DFT results

- monoclinic CdPbSe4Sn2 (#10), [100] axis strained uniaxially by -1.5%: r²SCAN calculated energy band gap 0.0 eV
- orthorhombic K2MgNa2P4Zn3 (#42), [100] axis strained uniaxially by +3%: GAM lowest zone-center optical phonon frequency (negative if imaginary) 31.28 cm^-1